First-principles data

orthorhombic Pd4Cu2InSn (space group Cmmm); RPA@r²SCAN; energy of mixing ΔE_mix (reference states: Pd2CuIn and Pd2CuSn, both in space group I4/mmm) -2.863 meV/atom